{"compound": "InGaZnO₄ in the amorphous phase", "system": "O atom (bonded to 3 In and 1 Zn; 2.23 Å from the defect) at an O vacancy (charge +2; the missing O was bonded to 2 In and 2 Zn; nearest metals Zn at 2.2 Å, In at 2.3 Å, In at 2.4 Å, Zn at 2.5 Å and Zn at 3.4 Å)", "method": "r²SCAN", "remark": "not checked against measurements; a learned potential made the glass; without the cell's charged background, about 0.2 eV higher per unit of positive charge; with the core hole its sign may differ", "O 1s BE shift (initial state only) vs. mean O BE of the defect-free film [eV]": 0.20, "initial-state O 1s core-level shift (CLS) from the same atom's binding energy in the pristine structure [eV]": 0.68}